Simulation summary

formula  symmetry  system  theory  remark  result
InBiS  C2/m  two-dimensional (2D) nanosheet, 1 monolayer  rVV10  -  hole effective mass (harmonic mean over directions) 0.151 mₑ
Sn2BO3Br  P321  -  r²SCAN  -  hole effective mass (harmonic mean over directions) 1.011 mₑ
K2Ba2Hg2BiSb  P-4m2  -  r²SCAN  -  hole effective mass (harmonic mean over directions) 0.327 mₑ; ΔE_mix vs. F-43m KBaHgBi and F-43m KBaHgSb 0.125 meV atom⁻¹
SnSSe  P63mc  two-dimensional (2D) nanosheet, 3 layers thick  LAK  -  hole effective mass (harmonic mean over directions) 0.450 mₑ
LiMgInO3  Imm2  -  MGGAC  doubtful  hole effective mass (harmonic mean over directions) 1.189 mₑ
Mg2GeSiO6  P21/c  -  PBEsol+D3(BJ)  -  hole effective mass (harmonic mean over directions) 1.518 mₑ
InGa2P3  C2/m  -  r²SCAN  -  hole effective mass (harmonic mean over directions) 0.231 mₑ
HfFe4Ge6  I-42m  -  r²SCAN  doubtful  hole effective mass (harmonic mean over directions) 1.747 mₑ